Computed values

Task: estimate the TASK result for carbon substituting for oxygen near the interface of amorphous HfO$_{2}$ on amorphous In$_{3}$GaZn$_{2}$O$_{8}$ (in the amorphous In$_{3}$GaZn$_{2}$O$_{8}$, 2.5 Å away from interface 1) (remark: one site in one model; one charge is only metastable; the glass itself may hold the carrier; includes a wider rearrangement of the stack; the same calculation in HSE06 missed its lab check).
Answer: transition level above valence band of amorphous In3GaZn2O8 (+1/0) 2.14 eV

Task: estimate the HISS result for interstitial-type O defect near the boundary of non-crystalline Al$_{2}$O$_{3}$ on non-crystalline In$_{3}$GaZn$_{2}$O$_{8}$ (1.4 Å into amorphous Al$_{2}$O$_{3}$ from interface 2, bonded to 1 Al + 2 O at charge +2 and to 3 Al + 1 In at charge -2) (remark: one site in one model; a metastable level in HSE06; includes a wider rearrangement of the stack; the same calculation in HSE06 missed its lab check).
Answer: transition level above valence band of amorphous In3GaZn2O8 (-1/-2) 1.75 eV